Computed values

Q: What does HSE06 at r²SCAN's lattice give for the vacancy–S complex (Vac_Si–S_C) in 4H-carborundum (4H polytype, charge -2, Cs symmetry, atom: the defect's S, with 3 Si as neighbours)?
A: The highest single-atom vibrational wavenumber with all other atoms frozen is 404 cm-1.

Task: estimate the r2SCAN meta-GGA result for F on O's site next to interstitial H in wurtzite BeO (P63mc) (charge -2, Cs symmetry, atom: the defect's F, with 3 Be as neighbours).
Answer: highest single-atom vibrational wavenumber with all other atoms frozen 717 cm-1, Einstein-oscillator wavenumber ν̃_E for one atom vibrating along its second-stiffest axis in an otherwise rigid lattice 328 cm-1 and lowest principal Einstein frequency of the atom with the rest of the lattice held fixed 254 cm-1

Q: What does r2SCAN meta-GGA give for the N–Ga complex (N_O–Ga_Hf) in hafnium zirconate (#7) (polar orthorhombic phase, Hf and Zr in alternate (001) planes, charge +3, at a 3-fold site of O, C1 symmetry, atom: the defect's N, with 2 O and 1 Ga as neighbours) (remark: further local modes may be missing)?
A: The highest single-atom vibrational wavenumber with all other atoms frozen is 986 cm-1, the Einstein-oscillator wavenumber ν̃_E for one atom vibrating along its second-stiffest axis in an otherwise rigid lattice is 797 cm-1 and the lowest principal Einstein frequency of the atom with the rest of the lattice held fixed is 368 cm-1.

Task: estimate the r2SCAN meta-GGA result for the H–C complex (H_i–C_As) in zincblende aluminium arsenide (charge 0, C3v symmetry, atom: the defect's C, with 1 H and 3 Al as neighbours).
Answer: highest single-atom vibrational wavenumber with all other atoms frozen 818 cm-1, Einstein-oscillator wavenumber ν̃_E for one atom vibrating along its second-stiffest axis in an otherwise rigid lattice 596 cm-1 and lowest principal Einstein frequency of the atom with the rest of the lattice held fixed 596 cm-1